DFT results

When tetragonal W₂Mo (I4/mmm) is calculated with PBEsol, the lattice constant a is 3.147 Å, the lattice constant c is 9.444 Å, the density is 16.46 g/cm³, the mean distance to the nearest neighbour is 2.725 Å and the shortest distance between two atoms is 2.725 Å.

When TiGeSi (F222) is calculated with PBE, the lattice constant a is 4.939 Å, the lattice constant b is 8.462 Å, the lattice constant c is 8.697 Å, the density is 5.431 g/cm³, the mean distance to the nearest neighbour is 2.597 Å and the shortest distance between two atoms is 2.596 Å.

When a Ga_{Al} center (site 1 of 2) in trigonal Ti₈Al₄CN₃ (P-3m1) (25% Ga) is calculated with r2SCAN, the lattice constant a is 3.006 Å, the lattice constant c is 27.07 Å, the mean distance from the doped site to its 12 nearest neighbours is 2.899 Å and the change in volume per atom is -0.355 %.

When an Al_{Si} center (site 1 of 4) in trigonal ordered Sn₀.₂Si₀.₈C (P3m1) (1 in 16) is calculated with PBEsol, the lattice constant a is 3.173 Å, the lattice constant c is 13.13 Å, the mean distance from the doped site to its 4 nearest neighbours is 2.000 Å and the change in volume per atom is 0.458 %.